Simulation summary

AgHg2BS4 (space group Pmn21)
functional: r2SCAN
rms displacement along one axis at 0 K (Ag): 0.056 Å
rms displacement along one axis at 0 K (Hg): 0.047 Å
rms displacement along one axis at 0 K (B): 0.060 Å
rms displacement along one axis at 0 K (S): 0.052 Å

zinc-blende Ge0.5Si0.5, Ir at the Ge position
functional: r2SCAN with HSE06 band edges
transition level above valence band (0/-1): 0.75 eV
transition level below conduction band (0/-1): 0.34 eV

TaCoIr2 (space group P4/mmm)
functional: r2SCAN
field gradient Vzz (Ir): 13.8 ×10²¹ V/m²
field gradient's asymmetry (Ir): 0.16
quadrupole coupling size (Ir): 272 MHz
highest NQR line (Ir): 137 MHz

CaMo3(BO3)4 (space group C2, No. 5)
functional: r2SCAN+U
rms displacement along one axis at 0 K (Ca): 0.051 Å
rms displacement along one axis at 0 K (Mo): 0.032 Å
rms displacement along one axis at 0 K (B): 0.052 Å
rms displacement along one axis at 0 K (O): 0.057 Å

PbHfO3–La0.5Bi0.5Al0.25Lu0.75O3 heterointerface on a (001) PbHfO3 substrate
functional: a dielectric-dependent hybrid + spin-orbit coupling
hole barrier from the first layer into the second: 0.077 eV

Na2ZnMn2O6 (space group C2/m, No. 12)
functional: r2SCAN + spin-orbit coupling
orbital moments (spins along [103], Mn): -0.014 μB
orbital moments (spins along b, Mn): -0.012 μB

Ag7AlF12 (space group P-1, No. 2)
functional: r2SCAN shifted to the HSE06 gap
refractive index at 589 nm: 1.33

Pb2Se5 (space group P1, No. 1)
functional: r2SCAN+rVV10
rms displacement along one axis at 0 K (Pb): 0.043 Å
rms displacement along one axis at 0 K (Se): 0.049 Å

Rb2IrBrCl5 (space group I4mm)
functional: r2SCAN+rVV10
quadrupole coupling size (Ir): 121 MHz
highest NQR line (Ir): 60.4 MHz

ordered Mg0.125Cd0.875O (space group P3m1, No. 156)
functional: HSE06 + spin-orbit coupling
undoped Seebeck coefficient with scattering by density of states (900 K): -786 μV/K

Tl2CuCrS4 (space group Fddd, No. 70)
functional: HSE06
calculated band gap: 0.7 eV

NiMnTeS (space group R3m, No. 160)
functional: r2SCAN+rVV10
rms displacement at 298 K (S, c): 0.110 Å
rms displacement at 298 K (S, perpendicular to c): 0.119 Å

Ag2In2Te3S (space group C2, No. 5)
functional: GW (G₀W₀@r2SCAN)
calculated band gap: 1.2 eV

LaAuZn2Ga (space group Imm2, No. 44)
functional: r2SCAN
quadrupole coupling size (Au): 90.8 MHz
highest NQR line (Au): 45.6 MHz

rutile ZnF2 (space group P42/mnm), on the r2SCAN structure
functional: G₀W₀@r2SCAN
calculated band gap: 8.3 eV
experiment: band gap 7.0 eV

amorphous Ta2O5, Ag on Ta's site, mean over sites
functional: HSE06
remark: this method failed its lab check; a learned potential made the glass; only 3 of 6 sites gave a value
effective correlation energy U (charge -3): 0.45 eV

AuV2O6 (space group Ibam, No. 72), 197Au Mössbauer spectrum
functional: r2SCAN
quadrupole splitting (Au): 1.62 mm/s
field gradient Vzz (Au): 15.2 ×10²¹ V/m²
field gradient's asymmetry (Au): 0.16

Hf3Fe2Rh (space group P4/mmm, No. 123)
functional: r2SCAN + spin-orbit coupling
magnetic anisotropy constant: 0.30 MJ/m³
magnetic anisotropy energy: 0.089 meV per magnetic atom

Ni2Pd6Au (space group C2/m)
functional: r2SCAN + spin-orbit coupling
magnetic anisotropy constant: 0.40 MJ/m³
magnetic anisotropy energy: 0.16 meV per magnetic atom
magnetic anisotropy field: 3.1 T
magnetic hardness parameter: 2.19
bound on the energy product: 21 kJ/m³

AgPSe3 (space group C2/m, No. 12)
functional: HSE06 + spin-orbit coupling
undoped conductivity over relaxation time (900 K): 0.0014 ×10¹⁸ per Ω m s

FeAgZn2 (space group P4/mmm)
functional: r2SCAN + spin-orbit coupling
magnetic anisotropy constant: -0.078 MJ/m³
magnetic anisotropy energy: -0.027 meV per magnetic atom

alpha-PbO2-type TiO2, Al at the Ti position
functional: r2SCAN with HSE06 band edges
relaxation energy (electron capture at charge 0): 1.06 eV

monolayer Bi2Te3 stacked on monolayer Sb2Te3
functional: r2SCAN+rVV10 with HSE06 band edges
remark: unreliable, as it has next to no gap
electron barrier from the lower sheet into the upper: -0.664 eV

Sr2O(CN2) (space group R-3m, No. 166), Cl at the O position, in the growth that favours it most
functional: r2SCAN with HSE06 band edges
remark: further charges may be stable
formation energy with Fermi level in mid gap: -0.13 eV

B1 PbSe, Pb-on-Se antisite defect
functional: HSE06
transition level above valence band (+1/0): 0.36 eV
transition level below conduction band (+1/0): 0.36 eV
transition level above valence band (0/-2): 0.50 eV
transition level below conduction band (0/-2): 0.22 eV

LaScPt2Zn2 (space group P-3m1, No. 164)
functional: r2SCAN
field gradient Vzz (Pt): 28.5 ×10²¹ V/m²
field gradient's asymmetry (Pt): 0.00

amorphous Sb25Se75
functional: r2SCAN+rVV10
electronic dielectric constant: 8.82
static dielectric constant: 15.8

Sb9Te54Se37 glass (at.%)
functional: r2SCAN with HSE06's shift
calculated Tauc gap: 0.753 eV

Ni5Zn2 (space group Cccm, No. 66)
functional: r2SCAN + spin-orbit coupling
magnetic anisotropy constant: 0.099 MJ/m³
magnetic anisotropy energy: 0.010 meV per magnetic atom
magnetic anisotropy field: 0.94 T
magnetic hardness parameter: 1.33
bound on the energy product: 14 kJ/m³

K2MnF6 (space group P63mc, No. 186)
functional: r2SCAN+U
rms displacement along one axis at 0 K (K): 0.063 Å
rms displacement along one axis at 0 K (Mn): 0.043 Å
rms displacement along one axis at 0 K (F): 0.071 Å

YbCr2Si2 (space group I4/mmm, No. 139)
functional: r2SCAN
net magnetic moment: 0.1 μB/atom

Co3Al4 (space group R-3m, No. 166)
functional: r2SCAN + spin-orbit coupling
magnetic anisotropy constant: 0.049 MJ/m³
magnetic anisotropy energy: 0.014 meV per magnetic atom